First-principles data

Ti2NbC (#12) by phonons alone in r²SCAN, at 300 K => mean free path of electrons at 300 K in r2SCAN, with any correction for spin-orbit coupling 2.9 nm, phonon-limited resistivity at 300 K 43.32 μΩ cm
CoAl6Si2 (#189) by phonons alone in r²SCAN, at 300 K => mean free path of electrons at 300 K in r2SCAN, with any correction for spin-orbit coupling 16.4 nm, phonon-limited resistivity at 300 K 11.88 μΩ cm